DFT results

SnPbGe2 [No. 26] was studied in DFT-r2SCAN, where its energy of formation equals 0.15 eV/atom.

NaInS2 [No. 164] was studied in PET-MAD-S 1.6 (machine-learned potential), where its energy of formation equals -1.11 eV/atom.

Within DFT-PBEsol, Y2InAlS6 [R3] is found to have an energy of formation of -1.43 eV/atom.

Within r2SCAN+D3(BJ), Hf2TiGeO8 [No. 21] (remark: doubtful: it includes the strain energy of another functional's geometry) is found to have an energy of formation of -3.13 eV/atom.